DFT results

monoclinic HfO2 (P2_1/c), P_O defect, O sublattice position coordinated by 3 Hf atoms, mean separation 2.08 Å, total spin magnetization 0 μB (charge state +1), 1 μB (charge state 0) by HISS (remark: it has rearranged away from the named sites; a lower electronic state was found; one charge is never the lowest (negative U); the carrier changes its orbital on the way; from an extrapolated curve; such barriers missed their lab check, and real ones can be far lower) -> classical electron capture barrier at charge +1 from the configuration coordinate diagram 0.01 eV